Simulation summary

BeHgPbSe4 (Ama2) was studied in TM (remark: doubtful: it includes the strain energy of another functional's geometry), where its total energy with respect to the I-4-ordered phase equals 33.17 meV/atom.
As4Cd2SiSn (Ama2, No. 40) was studied in SCAN (remark: doubtful: it includes the strain energy of another functional's geometry), where its total energy with respect to the I-4-ordered phase equals 37.97 meV/atom.
Al4SSeSi2 (Aem2, No. 39) was studied in HSE, where its total energy with respect to the I-4-ordered phase equals 33.39 meV/atom.
BeGe2N4Zn (Ama2, No. 40) was studied in HSE, where its total energy with respect to the I-4-ordered phase equals 70.95 meV/atom.
As4Hg2SiSn (Ama2, No. 40) was studied in optB88-vdW (remark: doubtful: it includes the strain energy of another functional's geometry), where its total energy with respect to the I-4-ordered phase equals 82.25 meV/atom.
AgCuZnSnTe4 (Aem2) was studied in r²SCAN, where its total energy with respect to the I-4-ordered phase equals 21.94 meV/atom.
CuGaSiSe4 (Ama2) was studied in DFT-LDA (remark: doubtful: it includes the strain energy of another functional's geometry), where its total energy with respect to the I-4-ordered phase equals 48.75 meV/atom.
AgCuHgSe4Sn (Ama2, No. 40) was studied in HSE (remark: doubtful: it includes the strain energy of another functional's geometry), where its total energy with respect to the I-4-ordered phase equals 61.41 meV/atom.